Task: estimate the GGA-PBE result for the AuPt(110) surface (P4/mmm) (7.9 Å thick) (remark: doubtful: it includes the strain energy of another functional's geometry).
Answer: surface energy γ 1.25 J/m²

Experiment gives ZrO2 (tetragonal, P42/nmc) a mean surface energy of 0.9 J/m² (powder, nanostructure, surface enthalpy, nanocrystalline, area from XRD crystallite size, oxide melt solution calorimetry).
Task: estimate the revPBE result for the tetragonal ZrO2(100) surface (9.1 Å thick) (remark: doubtful: it includes the strain energy of another functional's geometry).
Answer: surface energy γ 1.16 J/m²

Q: What does EAM (force field) give for the (001) surface of FeCo4 (C2/m) (5.3 Å film)?
A: The surface energy γ is 2.21 J/m².

Task: estimate the PET-OMat-S (machine-learned potential) result for the TaW2Si6(001) surface (Fmmm) (20.7 Å thick).
Answer: surface energy γ 2.01 J/m²